DFT results

crystal & symmetry & case & functional & remark & result \\
\hline
GeO$_8$Si$_2$Sn & P$\bar{4}$, #81 & V$_{\mathrm{O}}^{0}$ (next to 1 Si), simulation box of 24 atoms & hybrid DFT (HSE06) & doubtful: the result may have an error that comes from the set-up or the analysis & mean outward displacement of first-shell atoms from the defect site -0.128 Å \\
SrCu2O3 & Cmmm & Mo substituting for Sr, 1 in 6 & hybrid DFT (HSE06) & doubtful & total magnetic moment per cell 8 μB \\
Cu3Sn & Pm-3m & (311) surface, 10.3 Å film & MS-B86bl & - & density of electronic states g(E) within roughly 0.2 eV on either side of the Fermi level 0.328 states/eV per atom \\
Mg2AuSn & P4/mmm & (110) surface, 13.8 Å film & HSE03+SOC & doubtful: it includes the strain energy of another functional's geometry & E$_{surf}$ 0.64 J/m^2 \\
intermetallic TaPt$_7$ & C2/m, #12 & - & DFT (r2SCAN) & - & a-axis lattice constant 8.903 Å; unit-cell edge length b 3.914 Å; lattice constant c 7.957 Å \\
CdS$_2$Te$_2$Zn$_3$ & Pm, #6 & Te$_{\mathrm{Cd}}^{0}$, 32-atom cell, chemical potentials of the pure elements & hybrid DFT (HSE06) & - & E$_{form}$ 2.72 eV \\
americium oxybromide & - & Y$_{\mathrm{Am}}$ in a sheet, 25% Y doping & DFT (r2SCAN) & doubtful & work function Φ 5.25 eV \\
vanadium dioxide & Cmcm, #63 & - & PBEsol+SOC & - & density of electronic states g(E) within roughly 0.4 eV on either side of the Fermi level 0.453 states/eV per atom; largest local spin magnetic moment μ$_{spin}$ 1.643 μB; magnitude of the largest atomic orbital magnetic moment 0.042 μB \\